DFT results

tetragonal (P42/nmc) ZrO2 with Si on 6.25% of the cation sites, clamped to the polar phase's (111) plane at 0% biaxial strain, in its own lowest orientation, one quasi-random Zr30Si2O64 cell | r2SCAN+rVV10 | effective coordination of Si atoms 4.0 | d_mean(Si), bond length 1.678 Å | effective coordination of Zr atoms 6.3 | d_mean(Zr), bond length 2.136 Å | effective coordination of O atoms 2.9 | d_mean(O), bond length 2.077 Å
polar orthorhombic (Pca21) Hf₀.₅Zr₀.₅O₂ with Si on 6.25% of the cation sites, (001) film at -2% biaxial strain, one quasi-random Hf15Zr15Si2O64 cell | r2SCAN+rVV10 | effective coordination of Si atoms 4.9 | d_mean(Si), bond length 1.739 Å | effective coordination of Hf atoms 6.5 | d_mean(Hf), bond length 2.108 Å | effective coordination of Zr atoms 6.6 | d_mean(Zr), bond length 2.122 Å
rutile-type TiO₂–SiO₂ superlattice with (001) interfaces, 2 and 2 cation planes in turn, stress-free, space group P-421m | r2SCAN+rVV10 (remark: not checked against measurements) | Si-site ECoN 5.9 | maximum Si displacement from the ideal position 0.05 Å | maximum O displacement from the ideal position 0.14 Å
t-phase (P42/nmc) HfO₂ with Si dopants on 6.25% of cation sites and non-charge-compensating vacancies on 3.12% of O sites, stress-free, one quasi-random Hf30Si2O62 cell | r2SCAN+rVV10 | effective coordination of Si atoms 4.0 | d_mean(Si), bond length 1.670 Å | effective coordination of Hf atoms 6.3 | d_mean(Hf), bond length 2.124 Å | effective coordination of O atoms 3.0 | d_mean(O), bond length 2.064 Å
monoclinic (P21/c) Hf0.5Zr0.5O2 with Si on 3.12% of the cation sites, stress-free, one quasi-random Zr16Hf15SiO64 cell | r2SCAN+rVV10 | effective coordination of Si atoms 4.9 | d_mean(Si), bond length 1.786 Å | effective coordination of Hf atoms 6.7 | d_mean(Hf), bond length 2.124 Å | effective coordination of Zr atoms 6.6 | d_mean(Zr), bond length 2.131 Å
antipolar orthorhombic Hf₀.₅Zr₀.₅O₂ (Pbca) with 6.25 cat.% La, 3.12 cat.% Si and charge-compensating oxygen vacancies (1.56% of O sites), stress-free, one quasi-random Zr15Hf14La2SiO63 cell | r2SCAN+rVV10 | effective coordination of Si atoms 4.0 | d_mean(Si), bond length 1.682 Å | effective coordination of O atoms 3.2 | d_mean(O), bond length 2.111 Å
antipolar orthorhombic (Pbca) Hf0.5Zr0.5O2 with La on 12.5% of the cation sites, Si on 6.25% of the cation sites and compensating vacancies on 3.12% of the O sites, stress-free, one quasi-random Hf13Zr13La4Si2O62 cell | r2SCAN+rVV10 | effective coordination of Si atoms 4.4 | d_mean(Si), bond length 1.691 Å | effective coordination of O atoms 2.9 | d_mean(O), bond length 2.087 Å
Si-doped antipolar orthorhombic Pbca ZrO₂ with 3.12% of the cation sites occupied by Si, stress-free, one quasi-random Zr31SiO64 cell | r2SCAN+rVV10 | effective coordination of Si atoms 4.7 | d_mean(Si), bond length 1.767 Å | effective coordination of Zr atoms 6.8 | d_mean(Zr), bond length 2.147 Å | effective coordination of O atoms 3.3 | d_mean(O), bond length 2.122 Å
polar orthorhombic (Pca21) HfO₂ with Si on 6.25% of the cation sites, (001) film at -3% biaxial strain, one quasi-random Hf30Si2O64 cell | r2SCAN+rVV10 | effective coordination of Si atoms 4.7 | d_mean(Si), bond length 1.742 Å | effective coordination of Hf atoms 6.7 | d_mean(Hf), bond length 2.106 Å | effective coordination of O atoms 3.1 | d_mean(O), bond length 2.061 Å
rock salt Al0.67Sc0.33N with Ca on 4.17% of the cation sites and Si on 4.17% of the cation sites, stress-free, one quasi-random Al28Sc16Si2Ca2N48 cell | r2SCAN+rVV10 | effective coordination of Si atoms 5.4 | d_mean(Si), bond length 1.948 Å | effective coordination of N atoms 5.6 | d_mean(N), bond length 2.095 Å
Zn/Si co-doped rocksalt Al₀.₇₅Sc₀.₂₅N with 8.33% Zn and 8.33% Si on the cation sites, stress-free, one quasi-random Al28Sc12Si4Zn4N48 cell | r2SCAN+rVV10 | effective coordination of Si atoms 5.8 | d_mean(Si), bond length 1.963 Å | effective coordination of N atoms 5.6 | d_mean(N), bond length 2.066 Å
rutile-type TiO₂–SiO₂ superlattice with (110) interfaces, 1 and 3 cation planes in turn, stress-free, space group Pmm2 | r2SCAN+rVV10 (remark: not checked against measurements) | Si-site ECoN 5.9 | maximum Si displacement from the ideal position 0.11 Å | maximum O displacement from the ideal position 0.17 Å
silicon-alloyed rutile TiO₂ containing 1 Si in place of Ti per 8 formula units, (101) film clamped to the lattice of IrO2, space group P-1 | r2SCAN+rVV10 (remark: not checked against measurements) | Si-site ECoN 5.9 | maximum Si displacement from the ideal position 0.00 Å | maximum O displacement from the ideal position 0.16 Å
monoclinic polymorph of HfO₂ (P21/c) with 12.5% overall cation-site Si occupancy built up by filling adjacent cation layers in turn parallel to the bc plane of the polar phase, stress-free, Hf28Si4O64 cell | r2SCAN+rVV10 | effective coordination of Si atoms 4.6 | d_mean(Si), bond length 1.729 Å | effective coordination of Hf atoms 6.4 | d_mean(Hf), bond length 2.111 Å | effective coordination of O atoms 2.9 | d_mean(O), bond length 2.028 Å
Si-doped monoclinic ZrO₂ (P21/c) with 3.12% of cation sites doped and uncompensated O vacancies on 3.12% of O sites, stress-free, one quasi-random Zr31SiO62 cell | r2SCAN+rVV10 | effective coordination of Si atoms 3.0 | d_mean(Si), bond length 1.722 Å | effective coordination of Zr atoms 6.5 | d_mean(Zr), bond length 2.137 Å | effective coordination of O atoms 3.3 | d_mean(O), bond length 2.122 Å
Si-substituted GaN in the zinc blende structure, 6.25% of cation sites, charge-balanced by empty cation sites (2.08% of cation sites), stress-free, one quasi-random Ga44Si3N48 cell | r2SCAN+rVV10 | effective coordination of Si atoms 3.9 | d_mean(Si), bond length 1.767 Å | effective coordination of Ga atoms 4.0 | d_mean(Ga), bond length 1.940 Å | effective coordination of N atoms 3.8 | d_mean(N), bond length 1.923 Å
silicon-alloyed rutile TiO₂ containing 1 Si in place of Ti per 8 formula units, (001) film at -2% biaxial strain, space group C2/m | r2SCAN+rVV10 (remark: not checked against measurements) | Si-site ECoN 6 | maximum Si displacement from the ideal position 0.00 Å | maximum O displacement from the ideal position 0.16 Å
Si-doped t-HfO₂ (P42/nmc, 9.38% Si on cation sites), stress-free, one quasi-random Hf29Si3O64 cell | r2SCAN+rVV10 (remark: the tetragonal cell is distorted, and is tetragonal only on average) | effective coordination of Si atoms 4.0 | d_mean(Si), bond length 1.666 Å | effective coordination of Hf atoms 6.3 | d_mean(Hf), bond length 2.117 Å | effective coordination of O atoms 2.8 | d_mean(O), bond length 2.033 Å
silicon-doped o-Hf₀.₅Zr₀.₅O₂ (Pbcn), dopant content 12.5% of cation sites, stress-free, one quasi-random Hf14Zr14Si4O64 cell | r2SCAN+rVV10 | effective coordination of Si atoms 5.5 | d_mean(Si), bond length 1.792 Å | effective coordination of Hf atoms 5.8 | d_mean(Hf), bond length 2.085 Å | effective coordination of Zr atoms 6.4 | d_mean(Zr), bond length 2.134 Å